First-principles data

When an O atom (bonded to 2 Ga and 1 Zn at 1.78 to 2.11 Å) in amorphous gallium zinc oxide with an atomic Ga:Zn ratio of 5:1 (defect-free, quenched sample 4) is calculated with HSE06 on r2SCAN geometries (remark: such values missed their lab check; a learned potential made the glass), the ¹⁷O C_Q is -4.95 MHz. When a C atom (in C4H12N2Sn; bonded to 3 H and N; one of 4 alike) of the adsorbed product of the step O-H* + O-Sn(NMe2)3* → (O)2Sn(NMe2)2* + HNMe2 (earlier: Sn(NMe2)4 binds at O-H and loses NMe2 as HNMe2) on hydroxylated β-Ga2O3(010), with 5.8 terminal OH and 5.8 bridging OH per nm² (coverage 0.73 per nm²) is calculated with r2SCAN+rVV10 (remark: the product may have lower forms), the C-H bond length (min) is 1.10 Å, the longest C–H bond is 1.11 Å, the bonded C–N distance is 1.45 Å and the vertical offset Δz from the highest non-H atom of the pre-adsorption surface is 1.0 Å. When the band of the symmetric P-H stretch of PH2 bonded to Ge (one mode per cell) at the reacting site after the step PH3(g) → PH2* + H* (at the two atoms of one dimer (bare Ge and bare Ge)) on clean Ge(001)-2×1 (2.6 nm² cell) is calculated with rev-vdW-DF2 (remark: the product may have lower forms), the harmonic frequency is 2249 cm⁻¹. When the ligand transfer F* + SiCl4 → Cl* + SiFCl3, which hands Cl to a top Ga atom (originally bonded to 5 F; already with 1 Cl in place of as many F) on GaF3(01-12) slab at its fivefold-coordinated site (2.01 nm² cell) is calculated with r2SCAN+rVV10 (remark: other bonds change too; the saddle covers only a later part of the step), the Bader atomic charge of the reacting fluorine atom in the transition-state structure is -0.86 e, the Bader atomic charge of the reacting silicon atom in the transition-state structure is 3.02 e and the Bader atomic charge of the reacting chlorine atom in the transition-state structure is -0.60 e. We ran r2SCAN on an O atom (neighbours Ga at 1.85 Å (which has 4 O), Ga at 1.91 Å (3 O), Zn at 1.94 Å (4 O); 3.21 Å from the defect) at an O vacancy (charge 0; the missing O was bonded to 3 Ga; nearest metals Ga at 1.4 Å, Ga at 1.7 Å, Ga at 2.4 Å, Zn at 3.4 Å and Zn at 3.7 Å) in amorphous Ga-Zn oxide (Ga:Zn = 1:2) (remark: such values missed their lab check; a learned potential made the glass; includes a lasting rearrangement of the glass) and found that its ¹⁷O C_Q is 5.72 MHz and its asymmetry ηQ of the quadrupole coupling tensor is 0.62. When cubic BN (F-43m) with a 1.56% O fraction on the N sublattice (1.3×10²¹ cm⁻³) (periodic array of neutral dopants, at the undoped r2SCAN lattice, no spin-orbit coupling) is calculated with HSE06 on r2SCAN geometries (remark: not checked against measurements), the rigid-band Fermi level above the CBM of the pristine host at the same electron density is 0.494 eV and the g(EF) of the undoped host in the rigid-band model at equal electron concentration is 4.2e+21 per eV per cm³. When an O atom (bonded to 1 In and 2 Ga at 1.86 to 2.33 Å) in amorphous In-Ga oxide (In:Ga = 1:1) (defect-free, quenched sample 6) is calculated with HSE06 on r2SCAN geometries (remark: such values missed their lab check; a learned potential made the glass), the ¹⁷O C_Q is 5.29 MHz. We ran r2SCAN+rVV10 on the band of the skeletal bend at Al bonded to four O (mixed with the Ga-O stretch of O bonded to Al, Ga and Zn; the higher in wavenumber of 2 such; one mode per cell) at the reacting site after the step O-AlMe(OiPr)* + H2O → O-Al(OH)(OiPr)* + CH4 (earlier: AlMe2(OiPr) monomer binds at O-H and loses Me as CH4) on amorphous InGaZnO4 with 6.9 OH per nm² (1.2 nm² cell) (remark: one small patch, and a learned potential made the glass; the product may have lower forms; less sure, as it couples to atoms that were held) and found that its fraction of the band's vibrational character from the assigned motion is 25 %. We ran r2SCAN on the Ti-N pair (Ti on Al's site and interstitial N) in cubic RuAl in Pm-3m (CsCl type structure, 108-site supercell, 1.88 Å apart, sharing 4 host neighbours, N beside 1 Al and 4 Ru) and found that its d_min(N-Al) is 1.81 Å. When S(i) migration in cubic Cu2O in Pn-3m (path: the lowest for long-range travel, charge 0) is calculated with PBEsol (remark: a rival form or path lies close; the supercell may bias an open shell's anisotropy; an unconfirmed saddle; depends on the cell's size; not checked against measurements), the ΔP_min, lowest principal value of the transition-state elastic dipole tensor less the orientational average of the ground-state one (P > 0 for expansion) is -11.5 eV, the ΔP2 (ΔP1 ≤ ΔP2 ≤ ΔP3), principal values of the saddle-point elastic dipole minus the orientation-averaged ground-state dipole, positive = expansive is -11.3 eV and the largest principal value of the saddle-point elastic dipole tensor relative to the orientationally averaged ground-state dipole tensor (positive for lattice expansion) is -6.6 eV. When the W-La pair (W(Hf)–La(Hf)) in baddeleyite-type HfO2 (charge +2, spin 1/2, about C1 symmetry, nucleus: O with 3 Hf at 2.04 to 2.14 Å, 2.83 Å from the atom with the most spin) is calculated with HSE06, the ¹⁷O HFC principal value Aii (lowest in magnitude) is 0.16 MHz, the ¹⁷O HFC principal value Aii (second largest in magnitude) is 0.27 MHz, the oxygen-17 hyperfine interaction tensor eigenvalue farthest from zero is -8.43 MHz and the core correction A1c to the ¹⁷O Fermi-contact hyperfine coupling is 2.25 MHz. When outward carbon transport at the WSi2(112) surface (tetragonal phase, Si termination) (1.2 C atoms/nm², from its most stable site 2.15 to 4.3 Å deep to that up to 2.15 Å deep) is calculated with rev-vdW-DF2 (remark: not checked against measurements; a host atom moved far off its site; the saddle leads to a state with a displaced host atom; not the effective barrier, as the route passes a lower minimum that would trap the atom), the saddle-point energy relative to the initial site, ZPE not included is 0.37 eV. When the aqueous reaction HCl + SnF3(OSi(OH)3) → Si(OH)4 + SnF3Cl (undissociated molecules at 1 mol/L in pure water, no explicit solvent) is calculated with PBE0-D3(BJ)/SMD//B3LYP-D4 (remark: checked against only a few measurements), the ΔG at 25 °C is -57.4 kJ/mol. We ran DD-PBE0 on HSE06 geometries on the Ta-Cl pair (Ta(Zr)–Cl(O)) in monoclinic ZrO2 in P2_1/c (charge 0, spin 1, on the O site with 3 Zr at a mean 2.09 Å, about C1 symmetry, nucleus: Zr with 6 O at 2.03 to 2.26 Å and 1 Cl at 2.61 Å, 3.63 Å from the atom with the most spin) (remark: hardly checked against measurements for such a metal; the isotropic part is numerically unsure by about 3 MHz; the isotropic part lacks core polarization) and found that its isotropic component of the ⁹¹Zr hyperfine tensor is -4.85 MHz. When a Si vacancy (charge -1; spin moment 1 μB; 2.1 Å into the Si0.5Ge0.5 from the interface; nearest its centre are Ge at 2.0 Å, Si at 2.0 Å and Ge at 2.0 Å) in a stack of coherently strained Si0.5Ge0.5 on (001) silicon is calculated with PBEsol on HSE06 geometries (remark: atoms' shifts narrowly missed their lab check; one small model of the interface), the defect-induced Si 2p core-level binding energy shift (initial-state approximation, single atom at 3.6 Å from the defect centre, higher-valued of 2 groups there) is 0.09 eV, the defect-induced Si 2p core-level binding-energy shift without final-state effects, for an individual atom 3.7 Å from the defect centre is -0.19 eV, the initial-state contribution to the defect-induced Si 2p binding-energy shift ΔEB, averaged over 2 atoms 3.8 Å from the defect center (algebraically lower of 2 distinct shifts at that distance) is -0.30 eV, the defect-induced Si 2p core-level binding energy shift (initial-state approximation, single atom at 3.8 Å from the defect centre, higher-valued of 2 groups there) is -0.21 eV, the mean initial-state Ge 2p core-electron binding energy shift (ΔCEBE) induced by the defect on 3 atoms lying 3.9 Å from its centre is -0.26 eV and the mean initial-state Si 2p core-electron binding energy shift (ΔCEBE) induced by the defect on 2 atoms lying 3.9 Å from its centre is -0.37 eV. We ran LDA + Kubo-Greenwood on PBEsol geometries on randomly placed Zn atoms on Ir sites in cubic Ir in Fm-3m (2.9 per 100 lattice sites, atoms at rest, averaged over directions) and found that its residual (zero-temperature) resistivity is 11.2 μΩ-cm and its ratio of residual resistivity ρ0 to defect content is 3.9 μΩ cm per % of sites.